First-principles data

r2SCAN+rVV10 gives the (001) surface of Ni3P (space group Cmcm) (film 16.4 angstroms in thickness) a vacuum work function of 4.15 eV.
PBEsol predicts that PbSrCu2Lu2Se6 (space group Amm2) has an avg. distance from Sr to its 6 NNs of 3.108 angstrom.
MS-PBEl gives O replacing As (site 7 of 8) in ordered In0.25Al0.75BAs2 (space group Cm) (substitution level 1/24) a N(E) within ~0.4 eV of EF of 0.092 states/eV per atom.
r2SCAN+rVV10 gives MgNi2Cu3 (space group R-3m) a calculated Eg of 0.00 eV.
r2SCAN gives Al replacing Cu in a sheet of CrCu2Se4 (substitution level 1/8) a geometric thickness (center to center of the outermost atoms) of 2.807 angstrom, an average distance from the dopant site to its 4 nearest neighbors of 2.381 angstrom and a ΔA_atom/A_atom of 2.661 %.
r2SCAN gives the (100) surface of ThCr2Si2-type Ir2GdSi2 (film 6.1 angstroms in thickness) (remark: not the ground state) a magnetization M of 1.47 μB per atom.
LDA predicts that MoTaCN (space group P-3m1) has a N(E) within ~0.4 eV of EF of 0.299 states/eV per atom.
r2SCAN predicts that HfScP2 (space group R-3m) has a length of lattice vector a of 3.715 angstrom, a lattice parameter c of 18.31 angstrom, a ρ of 6.499 g/cm3, a mean nearest-neighbor separation of 2.627 angstrom and a closest atom–atom distance of 2.623 angstrom.
r2SCAN gives the (110) surface of Zr2AsN (space group P4/mmm) (10.1 Å film) a N(E) within ~0.2 eV of EF of 0.433 states/eV per atom.
r2SCAN predicts that a neutral La-on-Sc antisite (site 2 of 2) in LaLuSc2Se6 (space group P3m1) (30-atom cell, from the pure elements) (remark: doubtful: it includes the strain energy of another functional's geometry) has a defect formation enthalpy ΔHf of -1.08 eV.
r2SCAN+D3(BJ) predicts that a sheet of NbS2H (space group R3m) (1 layer) has a cleavage energy Ecl of 0.42 J/m².
r2SCAN gives InIr8La3 (space group Cm) a N(E) within ~0.4 eV of EF of 0.852 states/eV per atom.
r2SCAN predicts that ordered CsPbI0.75Cl2.25 (space group Pm) has a formation energy of -1.64 eV/atom.
HSE06 gives Ta3NbAs4Se4 (space group C2) a formation energy of -0.67 eV/atom.
optB88-vdW predicts that W3HfN2 (space group P4mm) has a N(E) within ~0.4 eV of EF of 0.335 states/eV per atom.
r2SCAN+D4 predicts that Si replacing P in mazorite (Ba3P2O8) (substitution level 1/8) has a calculated maximum bandgap in the neighbourhood of the Fermi energy of 5.873 eV and a calculated energy of the lowest unoccupied state relative to the highest occupied state of 0.000 eV.